Formula; Space group; System; Functional; Remark; Result
GaAu₈K₄; C2/m; -; r2SCAN; -; energy of formation -0.4 eV per atom
ScDy₆Pr₁₇O₃₆; P1; -; HSE06; 4f levels left out; calculated band gap 5.3 eV
Ga₂InN₃; Cmc2₁; -; HSE06 with spin-orbit coupling where it matters, at 300 K; -; density-of-states mass of the electrons in HSE06 0.17 mₑ
La₃NI₃; I4₁32; -; r2SCAN+rVV10; -; energy of formation -1.5 eV per atom
barium tetragermanate; P321; -; r2SCAN, without spin-orbit coupling, averaged at 300 K, over all directions; -; mean hole mass 4.84 mₑ
AlPd₆; R-3m; (11-20) surface plane; r2SCAN+rVV10; -; surface energy 1.8 J/m²
tricobalt carbide; Pnma; copper dissolved at low concentration; r2SCAN; -; "heat of solution of Cu 0.57 eV; heat of solution of Cu at saturation 0.57 eV; change of volume by one atom of Cu 1.2 Å³; excess of the heat at saturation over that from the element 0.00 eV"
A15 V3Si; Pm-3n; -; r2SCAN+rVV10; the magnetic order is undecided; "largest atomic moment 0.18 μB; magnetisation 0.17 T; size of the spin polarisation at Fermi level 32 %; lead of parallel spins over the best other order 4 meV per magnetic atom"
SnHgCu₂Te₃Se; Cm; -; r2SCAN+rVV10; -; bulk modulus 54 GPa
C14 Mg₂Y; -; (11-23) surface plane; r2SCAN; -; surface energy 1.0 J/m²
ZnCd₂Hg₂Te₅; I-4m2; -; QSGW; -; least direct gap by QSGW 1.23 eV
Ga₂Cu₂Te₃S; C2; -; r2SCAN; -; energy of formation -0.4 eV per atom
Pd2Bi3Se; P-3m1; -; r2SCAN+rVV10; -; volume 25 Å³ per atom
Pb7BeSn24Te32; R3m; -; HSEsol; -; volume 32 Å³ per atom
ordered CdTe₀.₅Se₀.₅; P-4m2; -; derived from HSE06, and from the study of doping limits (r2SCAN+rVV10, against HSE06's band edges); -; span between the two doping limits 2.19 eV
pyroxene-type GaBiO₃; -; -; a learned potential, harmonic, on a structure that the potential relaxed and DFT didn't; -; "lowest optical phonon at Γ (negative if imaginary) by a learned potential 24 cm⁻¹; highest phonon at Γ without the LO shift by a learned potential 765 cm⁻¹; lowest phonon among the waves that double the cell (negative if imaginary) by a learned potential 14 cm⁻¹; most imaginary phonon (negative, or 0 if there is none) by a learned potential 0 cm⁻¹; top of the phonon spectrum by a learned potential 765 cm⁻¹; mean phonon frequency by a learned potential 326 cm⁻¹"